Simulation summary

* Sr₆BiSb₂As in P2₁/c, no. 14: r2SCAN+rVV10 abs(CQ) for Sb 86.3 MHz, maximum antimony nuclear quadrupole resonance (NQR) frequency 24.5 MHz, zz component of the As electric-field-gradient tensor in its principal axis system 4.93 ×10²¹ V/m², EFG asymmetry parameter η at the As site 0.82, abs(CQ) for As 37.1 MHz, maximum arsenic nuclear quadrupole resonance (NQR) frequency 20.5 MHz
* NH₄In(C₂O₄)₂·2H₂O in P6₂22, no. 180: r2SCAN+rVV10 N 2p PDOS per atom integrated over occupied states 4.2, centroid of the occupied N 2p PDOS (E_VBM = 0) -6.31 eV, H 1s PDOS per atom integrated over occupied states 0.4, centroid of the occupied H 1s PDOS (E_VBM = 0) -6.43 eV, In 5s PDOS per atom integrated over occupied states 0.6, centroid of the occupied In 5s PDOS (E_VBM = 0) -6.10 eV
* ordered ScTe₀.₂Se₀.₈ in Immm, no. 71: r2SCAN volume per atom 21.4 Å³ per atom
* Sr₂RhZrO₆ in C2/m, no. 12: r2SCAN μ0M 0.090 T, spin polarization P at the Fermi energy -100 %